{"compound": "InW/HfO2", "method": "DFT (r2SCAN)", "remark": "a learned potential made the glass", "separated-electrode WF [eV]": 4.213, "unrelaxed work of adhesion [J/m^2]": 0.722}
{"compound": "Y3Os/ZrO2", "method": "DFT (r2SCAN)", "remark": "a learned potential made the glass", "separated-electrode WF [eV]": 3.082}
{"compound": "Tl3W/Al2O3", "method": "DFT (r2SCAN)", "remark": "a learned potential made the glass", "separated-electrode WF [eV]": 3.584, "unrelaxed work of adhesion [J/m^2]": 0.357}
{"compound": "Al3Ca on amorphous HfO2", "method": "DFT (r2SCAN)", "remark": "a learned potential made the glass", "separated-electrode WF [eV]": 2.788, "unrelaxed work of adhesion [J/m^2]": 2.040}
{"compound": "crystalline HfVN2 on amorphous Al2O3 with 2 O/nm² between them", "method": "DFT (r2SCAN)", "remark": "a learned potential made the glass", "separated-electrode WF [eV]": 4.368, "unrelaxed work of adhesion [J/m^2]": 2.872}
{"compound": "crystalline Re3Zr/HfO2", "method": "DFT (r2SCAN)", "remark": "a learned potential made the glass", "separated-electrode WF [eV]": 3.739, "unrelaxed work of adhesion [J/m^2]": 3.655}
{"compound": "crystalline Au3Pd on amorphous HfO2 with 7 O/nm² between them", "method": "DFT (r2SCAN)", "remark": "a learned potential made the glass", "separated-electrode WF [eV]": 6.437, "unrelaxed work of adhesion [J/m^2]": 2.390}
{"compound": "Ir3V on amorphous HfO2", "method": "DFT (r2SCAN)", "remark": "a learned potential made the glass", "separated-electrode WF [eV]": 4.654, "unrelaxed work of adhesion [J/m^2]": 2.481}
{"compound": "Zn3Lu on amorphous HfO2", "method": "DFT (r2SCAN)", "remark": "a learned potential made the glass", "separated-electrode WF [eV]": 3.246, "unrelaxed work of adhesion [J/m^2]": 2.373}
{"compound": "Fe3Zr/ZrO2", "method": "DFT (r2SCAN)", "remark": "a learned potential made the glass", "separated-electrode WF [eV]": 3.457, "unrelaxed work of adhesion [J/m^2]": 3.429}
{"compound": "crystalline Ir3W on amorphous HfO2 with 7 O/nm² between them", "method": "DFT (r2SCAN)", "remark": "a learned potential made the glass", "separated-electrode WF [eV]": 6.297, "unrelaxed work of adhesion [J/m^2]": 2.466}
{"compound": "crystalline V3MoC4 on amorphous ZrO2 with 2 O/nm² between them", "method": "DFT (r2SCAN)", "remark": "a learned potential made the glass", "separated-electrode WF [eV]": 4.857, "unrelaxed work of adhesion [J/m^2]": 3.196}
{"compound": "crystalline W3AlN4/HfSiO4, with 2 O/nm² at the interface", "method": "DFT (r2SCAN)", "remark": "a learned potential made the glass", "separated-electrode WF [eV]": 5.113, "unrelaxed work of adhesion [J/m^2]": 1.408}
{"compound": "crystalline Ta3Os/Al2O3, with 7 O/nm² at the interface", "method": "DFT (r2SCAN)", "remark": "a learned potential made the glass", "separated-electrode WF [eV]": 4.974, "unrelaxed work of adhesion [J/m^2]": 2.030}
{"compound": "Ta/HfO2", "method": "DFT (r2SCAN)", "remark": "a learned potential made the glass", "separated-electrode WF [eV]": 4.005, "unrelaxed work of adhesion [J/m^2]": 3.401}
{"compound": "largely disordered Al/HfO2, with 7 O/nm² at the interface", "method": "DFT (r2SCAN)", "remark": "a learned potential made the glass", "separated-electrode WF [eV]": 4.615}